Calculated properties

Calculations on the neutral Al_i defect in AlSbSe4 (No. 12) (36-atom cell, from the pure elements) with optB88-vdW (remark: doubtful: it includes the strain energy of another functional's geometry) yield a ΔE_f of -2.73 eV.
With HSE06 hybrid DFT, we obtain for the neutral Ge_Cr defect in CrNiGe (No. 63) (24-atom cell, from the pure elements) (remark: doubtful: it includes the strain energy of another functional's geometry) a ΔE_f of 2.14 eV.
With r2SCAN+D3(BJ)-ATM, we obtain for the neutral V_La defect (15-fold site) in La3GaO (No. 12) (30-atom cell, from the pure elements) (remark: doubtful: it includes the strain energy of another functional's geometry) a ΔE_f of 2.51 eV.
With HSE06 hybrid DFT, we obtain for the neutral Te_Si defect in Cu2ZnSiSe2Te2 (No. 42) (32-atom cell, from the pure elements) (remark: doubtful: it includes the strain energy of another functional's geometry) a ΔE_f of 2.51 eV.
Calculations on the neutral Ta_Ti defect in TiTaMoRu (No. 216) (32-atom cell, from the pure elements) with MACE-MPA-0 (machine-learned potential) yield a ΔE_f of 0.06 eV.
Calculations on the neutral B_i defect in Co6BSi2 (No. 189) (27-atom cell, from the pure elements) with OFR2 (remark: doubtful: it includes the strain energy of another functional's geometry) yield a ΔE_f of 1.27 eV.
With DFT-LDA, we obtain for the neutral V_I defect (site 2 of 2) in Na2LaTlI6 (No. 146) (30-atom cell, from the pure elements) (remark: doubtful: it includes the strain energy of another functional's geometry) a ΔE_f of 3.80 eV.
Calculations on the neutral V_Ge defect (site 3 of 5) in Ge3Si (No. 5) (24-atom cell, Ge-rich) with MS1 (remark: doubtful: it includes the strain energy of another functional's geometry) yield a ΔE_f of 2.33 eV.
With rev-vdW-DF2, we obtain for the neutral V_Au defect in AuAgIn4 (No. 123) (24-atom cell, from the pure elements) (remark: doubtful: it includes the strain energy of another functional's geometry) a ΔE_f of 0.90 eV.
With DFT (PBEsol), we obtain for the neutral Se_i defect in Y8PSe4S3 (No. 166) (32-atom cell, from the pure elements) a ΔE_f of 2.87 eV.
Calculations on the neutral Fe_i defect in ZnFePO5 (No. 2) (32-atom cell, from the pure elements) with r2SCAN meta-GGA (remark: doubtful) yield a ΔE_f of -0.28 eV.
With DFT (PBEsol), we obtain for the neutral V_B defect (site 1 of 3) in AlB3P4 (No. 160) (32-atom cell, from the pure elements) a ΔE_f of 2.73 eV.
With r2SCAN meta-GGA, we obtain for the neutral V_In defect in Ti3Rh2In3 (No. 189) (24-atom cell, from the pure elements) a ΔE_f of 2.09 eV.
With r2SCAN meta-GGA, we obtain for the neutral V_Br defect (15-fold site) in Sr7H12Br2 (No. 174) (63-atom cell, from the pure elements) (remark: doubtful: a label or description may not fit the structure that was computed) a ΔE_f of 4.35 eV.
With DFT (PBEsol), we obtain for the neutral V_Sn defect in Pd8AuSn6 (No. 148) (30-atom cell, from the pure elements) a ΔE_f of 2.51 eV.
With HSE06 hybrid DFT, we obtain for a neutral In vacancy (site 1 of 3) in Pd6CuIn5 (C2/m) (24-atom cell, from the pure elements) (remark: doubtful: it includes the strain energy of another functional's geometry) a ΔE_f of 1.92 eV.
With MACE-MPA-0 (machine-learned potential), we obtain for the neutral V_O defect in Hg2OCl (No. 15) (32-atom cell, from the pure elements) a ΔE_f of 1.48 eV.
Calculations on the neutral V_In defect in In4GaAs5 (No. 82) (40-atom cell, from the pure elements) with vdW-DF-cx (remark: doubtful: it includes the strain energy of another functional's geometry) yield a ΔE_f of 3.02 eV.
Calculations on the neutral In_i defect in In3Ga4AlAs8 (No. 8) (32-atom cell, from the pure elements) with DFT (PBEsol) (remark: doubtful) yield a ΔE_f of 2.55 eV.
With GAM, we obtain for a neutral Mg vacancy in MgIn2SnO6 (R3) (40-atom cell, from the pure elements) a ΔE_f of 7.94 eV.
With DFT (PBEsol), we obtain for the neutral V_Ir defect (4-fold site) in Y2Ir3CoGa4 (No. 115) (30-atom cell, from the pure elements) a ΔE_f of 1.05 eV.
Calculations on the neutral Bi_Na defect (site 2 of 2) in Na4Ag2SbBi (No. 38) (32-atom cell, from the pure elements) with r2SCAN meta-GGA yield a ΔE_f of 1.56 eV.
Calculations on the neutral Ni_Fe defect in Fe4Pt4Ni5 (No. 2) (26-atom cell, from the pure elements) with HSE06 hybrid DFT (remark: doubtful: it includes the strain energy of another functional's geometry) yield a ΔE_f of 0.46 eV.
With r2SCAN meta-GGA, we obtain for a neutral Al vacancy in Y3NiCu2Al3 (P31m) (27-atom cell, from the pure elements) a ΔE_f of 2.30 eV.